Computed values

| crystal | space group | system | method | remark | result |
|---|---|---|---|---|---|
| 2H-WSe2 | P63/mmc | interstitial Mg | r2SCAN+rVV10 with HSE06 band edges | a further charge may be stable; a lower state may be missing | most positive stable charge state 2 e; minimum stable charge q_min 0.00 e |
| substrate-free ZrO2 film with a thickness of 8 cation layers, cut parallel to the (110) plane of the polar Pca21 crystal | - | polar axis: c, adsorbed HF: 1 per face, cell area: 37 Å² | r2SCAN+rVV10 | not checked against measurements; sensitive to the arrangement of H | magnitude of the vacuum-level step across the film 0.00 eV; ionization potential change ΔI compared with the bare slab (bulk valence band top to vacuum level, both faces averaged) 1.42 eV |
| bare Mo(110) slab | - | acetone adsorbed, cell footprint 1.12 nm² | optB88-vdW//r2SCAN+rVV10 | not checked against measurements; the adsorbed molecule has a nearly broken bond | molecular adsorption energy (negative if bound) -1.93 eV |
| aniline adsorbed on Si(110), with one H on each top Si atom | - | molecular adsorption, coverage 0.80 nm⁻² | ωB97M-V//r2SCAN+rVV10 | not checked against measurements | adsorption energy (negative if bound) -0.58 eV |
| the first transition state in the aqueous cleavage of the Si-N bond of Si(CH3)2(NH2)-NHSiH3 (a cluster model of SiCN) by HF | - | 3 further explicit waters, etchant at 1 mol/L, associative path; at this point: Si-F forms | ωB97M-V/SMD//B3LYP-D4 | - | Si–N(leaving group) Wiberg bond index 0.83; intrinsic atomic orbital partial charge on the central silicon atom 1.59 e; intrinsic atomic orbital (IAO) charge of the departing nitrogen -1.17 e; Wiberg bond index of the forming Si–F bond 0.12 |
| amorphous Ga2O3 | - | O atom (neighbours Ga at 1.86 Å (which has 4 O), Ga at 1.95 Å (5 O), Ga at 2.15 Å (5 O); 2.62 Å from the defect) at an O vacancy holding one H (charge 0; as H on metal; the missing O was bonded to 3 Ga; nearest metals Ga at 1.2 Å, Ga at 1.8 Å, Ga at 2.5 Å, Ga at 3.1 Å and Ga at 3.2 Å) | LAK on r2SCAN geometries | not checked against measurements; a learned potential made the glass; this form is never the stable one in HSE06 | isotropic hyperfine interaction constant of the ¹⁷O nucleus -50.1 MHz; oxygen-17 principal hyperfine parameter A of smallest magnitude -36.1 MHz; ¹⁷O HFC tensor principal value of intermediate magnitude -36.6 MHz; principal value of A(¹⁷O) with the largest magnitude -77.6 MHz |
| zinc-blende SiGe | F-43m | P migration by the interstitial mechanism, an ordered alloy, path: the lowest for long-range travel, charge +1 | HSE06 | a rival form or path lies close; not checked against measurements | lowest principal component of the activation elastic dipole tensor, transition state minus the orientation average of the ground state (positive if the crystal expands) -12.4 eV; intermediate principal value of the saddle-point elastic dipole tensor relative to the orientation-averaged ground state (positive = expansive) 0.5 eV; highest principal value of the activation elastic dipole tensor (saddle point minus orientation-averaged ground state, positive for expansion) 6.6 eV |
| Cl/Rh(111) at 0.25 ML coverage | - | - | r2SCAN+rVV10 | the slab's magnetism may be an artefact; the added element's arrangement is assumed | work function Φ 5.15 eV |
| wurtzite ZnO | P63mc | Pt on Zn's site, charge +1, spin 1/2, about Cs symmetry, nucleus: O with 4 Zn at 1.97 to 1.98 Å, 5.2 Å from the atom with the most spin, mean of 2 alike | r2SCAN on HSE06 geometries | rough, as it's sensitive to the k-mesh; in a test radical the isotropic part was over 25% off the all-electron value | ¹⁷O A_iso -6.10 MHz; ¹⁷O axial hyperfine parameter b with A∥ = a + 2b -1.50 MHz |
| gas-phase reaction BMe2(iBu) → BHMe2 + Me2C=CH2 | - | - | ωB97M(2)//PBE0-D3(BJ) | not checked against measurements | reaction enthalpy at 298 K 119.0 kJ mol⁻¹ |
| gas-phase dissociative electron attachment e⁻ + GeMe(NMe2) → GeMe⁻ + NMe2 | - | - | r2SCAN-D4//ωB97X-D3(BJ) | not checked against measurements | reaction threshold energy from thermochemistry at 0 K 2.17 eV |
| OH-terminated amorphous Ta2O5 (4.7 OH nm⁻²) | - | reaction O-H* + Hf(MeCp)2Me(OMe) → O-Hf(MeCp)2(OMe)* + CH4 (Hf(MeCp)2Me(OMe) = methoxo(methyl)bis(methylcyclopentadienyl)hafnium), 10 Pa gas pressure, 1.27 nm² cell | transition-state theory on r2SCAN+rVV10 | this method missed its lab check on sticking probabilities; one patch of a glass that a learned potential made; the adsorbed molecule has a nearly broken bond; the slab has a lower form | common logarithm of the net per-site reaction rate in s⁻¹ at 150 °C, competition from other reactions ignored 4.1; common logarithm of the net per-site reaction rate in s⁻¹ at 250 °C, competition from other reactions ignored 4.1; common logarithm of the net per-site reaction rate in s⁻¹ at 350 °C, competition from other reactions ignored 4.0; common logarithm of the net per-site reaction rate in s⁻¹ at 450 °C, competition from other reactions ignored 3.7 |
| rocksalt MgO with 4 Mg replaced by Be in a supercell of 16 formula units | - | 1 SQS cell, (001) film, biax. strain +1%, sp. gr. P1, a_pc ≤ b_pc | r2SCAN+rVV10 | not checked against measurements | cell length a 4.184 Å; b-axis lattice constant 4.192 Å; c-axis length 4.149 Å; formula-unit volume 18.18 Å3; maximum angular distortion of the unit cell from 90° 1.5 degrees |
| bare Cu(111) | - | C atom (bonded to 3 H and C; one of 3 alike) of intact adsorbed tBuCOOH, coverage 1.14 per nm² | r2SCAN ΔSCF on r2SCAN+rVV10 geometries | not checked against measurements; the hole is probably overscreened in this small cell | core-level C 1s binding-energy shift (relative to C bonded to 3 H and C in gaseous tBuCOOH, after adding the adsorbate-free surface's work function) -0.74 eV; final-state (screening) part of the C 1s shift (relative to C bonded to 3 H and C in gaseous tBuCOOH, after adding the adsorbate-free surface's work function) -1.64 eV |
| reduced-density amorphous InGaZnO4 (ρ = 4.75 g cm⁻³) | - | Zn atom (bonded to 4 O; 2.66 Å from the defect) at interstitial H (charge -1; as H on metal; nearest metals Zn at 1.6 Å, In at 2.5 Å, Zn at 2.7 Å, Zn at 3.0 Å and In at 3.1 Å) | r2SCAN | not checked against measurements; a learned potential made the glass; usually not the lowest form at this charge; includes a lasting rearrangement of the glass; without the cell's charged background, about 0.2 eV higher per unit of positive charge; with the core hole its sign may differ | initial-state Zn 1s core-level shift (CLS) from the mean Zn binding energy in the defect-free film -0.15 eV; initial-state Zn 1s core-level binding energy shift relative to the same atom in the defect-free structure 0.03 eV |
| amorphous Ga-Zn oxide (Ga:Zn = 1:5) | - | O atom (bonded to 1 Ga and 2 Zn; 3.71 Å from the defect) at an O vacancy (charge 0; the missing O was bonded to 4 Zn; nearest metals Zn at 1.5 Å, Zn at 1.6 Å, Zn at 2.3 Å, Zn at 2.4 Å and Zn at 3.6 Å) | HSE06 on r2SCAN geometries | such values missed their lab check; a learned potential made the glass | C_Q (e²qQ/h) of ¹⁷O 4.83 MHz |